DFT results

formula; functional; remark; result
Σ3 (112)[1-10] symmetric tilt grain boundary in bcc Nb; PBEsol; "the same calculation in r2SCAN missed its lab check; sensitive to the k-points"; grain boundary energy 0.270 J/m2
Σ19 (331)[1-10] symmetric tilt grain boundary in CsCl-type RhAl; r²SCAN; not checked against measurements; "grain boundary energy 1.696 J/m2; interfacial excess volume per unit area 0.45 Å"
Σ57 (871)[-111] symmetric tilt grain boundary in fcc Cu; r²SCAN; "this method missed its lab check; a lower structure may exist; may depend on the cell's size"; "grain boundary energy 0.668 J/m2; interfacial excess volume per unit area 0.17 Å"
the (22-41) twin boundary in WC-type WC; PBEsol; not checked against measurements; grain boundary energy 4.205 J/m2
Σ9 (221)[1-10] symmetric tilt boundary in fcc Rh; PBEsol; the same calculation in r2SCAN missed its lab check; grain boundary energy 1.328 J/m2
Σ5 (210)[001] symmetric tilt grain boundary in rock-salt MgO; r²SCAN; not checked against measurements; "grain boundary energy 1.555 J/m2; grain boundary excess volume per unit area 1.00 Å"
Σ57 (227)[1-10] symmetric tilt grain boundary in bcc W; r²SCAN; this method missed its lab check; "grain boundary energy 2.789 J/m2; interfacial excess volume per unit area 0.35 Å"
the Σ15 (5-12)[11-2] symmetric tilt grain boundary in fcc Au; r²SCAN; this method missed its lab check; "grain boundary energy 0.418 J/m2; grain boundary excess volume per unit area 0.31 Å"
the asymmetric 35.4° grain boundary (1 -4 1)/(-11 -4 5) (Σ27) in L12 Al3Sc; RPBE; not checked against measurements; grain boundary energy 0.98 J/m2
the Σ31 (7-32)[11-2] symmetric tilt grain boundary in bcc Ta; RPBE; the same calculation in r2SCAN missed its lab check; grain boundary energy 1.193 J/m2
the asymmetric 45° grain boundary (11 -2 -9 -8)/(-3 10 -7 -12) in hcp Ru; RPBE; not checked against measurements; grain boundary energy 2.01 J/m2
Σ3 (110) twist grain boundary in fcc Ag; RPBE; "the same calculation in r2SCAN missed its lab check; a lower structure may exist"; grain boundary energy 0.352 J/m2
Σ11 (113)[1-10] symmetric tilt grain boundary in fluorite CoSi2; RPBE; "not checked against measurements; may include another fault beside the boundary; a lower structure may exist"; grain boundary energy 0.822 J/m2
asymmetric 26.5° grain boundary (7 -12 4)/(-13 -6 2) (Σ19) in CsCl-type NiAl; PBEsol; not checked against measurements; grain boundary energy 0.97 J/m2
asymmetric 44.4° grain boundary (1 -11 5)/(-1 -1 1) (Σ21) in CsCl-type IrAl; PBEsol; not checked against measurements; grain boundary energy 1.5 J/m2
the Σ3 (110) twist grain boundary in rock-salt TiC; r²SCAN; not checked against measurements; "grain boundary energy 2.866 J/m2; interfacial excess volume per unit area 0.15 Å"